Calculated properties

Compound, System, Theory, Remark, Barrier height referenced to the adsorbed state [eV], E_TS relative to separated reactants [eV], "Energy barrier of the reverse surface reaction, from adsorbed products [eV]", Overall kinetic barrier for reaction and desorption (largest cumulative climb between any state and a later one) [eV]
"hydroxylated (101) surface of α-cristobalite SiO₂, 4.9 OH nm⁻², all single silanols", "reaction O-Cu(acac)* + H2 → O-CuH* + Hacac (co-reactant's ligand exchange; following O-H* + Cu(acac)2 → O-Cu(acac)* + Hacac; the grafted Cu is bonded to one O of the surface), A = 1.63 nm² per surface cell", HSE06-D3(BJ)//r2SCAN+rVV10, r2SCAN+rVV10 missed its lab check on barriers, 1.12, 1.06, 0.68, 1.53